Simulation summary

1. CaF$_4$H$_2$(010) (space group Fddd, #70), 7.5 Å film: DFT (r2SCAN) conduction band minimum below the vacuum level 1.07 eV
2. Pb$_3$Se$_2$Te(110) (space group P2/m, #10), 3.8 Å film: HSEsol conduction band minimum below the vacuum level 3.83 eV
3. manganese(II) bromide (space group P6$_3$mc, #186), 2D slab, 2 layers: EV93 conduction band minimum below the vacuum level 3.79 eV
4. CdCu$_2$S$_3$SeSi(010) (space group Cm, #8), 3.9 Å film: HISS conduction band minimum below the vacuum level 3.47 eV
5. LiCl (space group F-43m), (110) surface, 11.5 Å film: hybrid DFT (HSE06) conduction band minimum below the vacuum level 1.35 eV
6. Cd$_4$S$_4$TeZn(100) (space group I-4m2, #119), 4.1 Å film: hybrid DFT (HSE06) conduction band minimum below the vacuum level 3.37 eV
7. zinc telluride(11-20) (space group P6$_4$22, #181), 9.2 Å film: DFT (r2SCAN) conduction band minimum below the vacuum level 4.09 eV; vs experiment: ZnTe (cubic, F-43m): electron affinity = 3.53 eV (298 K)
8. AlGa$_2$InO$_6$(001) (space group C2/c, #15), 10.4 Å film: DFT-PBEsol conduction band minimum below the vacuum level 5.17 eV